Simulation summary

[TM] In2S2Se (I41md, No. 109), P_S defect, 1/16 substitution: net μ_spin per cell = 1 μ_B, maximum spin magnetic moment on a single atom = 0.295 μ_B
[LDA] B4NP2As (Cm), (010) surface, 6.1 Å film: ionization potential = 5.8 eV
[r²SCAN] Ta3InB2 (P63/mmc, No. 194), Mo_Ta defect (3-fold site), 1/18 substitution: a-axis length = 3.260 Å, lattice constant c = 19.44 Å, mean distance between the dopant and its 3 nearest neighbours = 2.155 Å, change in cell volume per atom = -0.615 %
[r2SCAN+SOC] Nb2RhAu2 (Immm): density of states N(E) averaged over approximately E_F ± 0.2 eV = 0.677 states/eV per atom
[HSE06+D3] As3PSe6 (Cm): average volume per atom = 24 Å^3/atom
[r2SCAN+rVV10] Rh7Si (Pmm2, No. 25): density of states N(E) averaged over approximately E_F ± 0.4 eV = 1.217 states/eV per atom
[GGA-PBEsol] Co (Fm-3m), (111) surface, 10.0 Å film: density of states N(E) averaged over approximately E_F ± 0.2 eV = 1.138 states/eV per atom, spin polarization near E_F = -73.50 %, maximum spin magnetic moment on a single atom = 1.707 μ_B, magnetocrystalline anisotropy energy (MAE, easy axis positive) = 0.028 meV/atom, magnetocrystalline anisotropy energy per unit film area (positive for an easy axis) = 0.437 mJ/m², orbital part of the moment on the most strongly magnetic element = 0.073 μ_B
[HISS] Sn2As2Se5 (P-3m1, No. 164), S_Se defect (next to 3 As), 1/20 substitution: calculated HOMO-LUMO gap = 0.431 eV